{"compound": "orthorhombic WMo", "space_group": "Cmme, No. 67", "system": "-1.6% (001) biaxial strain", "method": "EAM (force field)", "lowest q = 0 optical phonon frequency ν_opt (minus sign if imaginary) [cm^-1]": 97.77}
{"compound": "cubic LiAg₂Ga", "space_group": "Fm3̄m, No. 225", "method": "PBE+D3", "lowest q = 0 optical phonon frequency ν_opt (minus sign if imaginary) [cm^-1]": 101.2}